Calculated properties

| crystal | space group | theory | net spin moment [μB per atom] |
|---|---|---|---|
| Li3Ca2SbO6 | No. 12 | r2SCAN+rVV10 | 0.00 |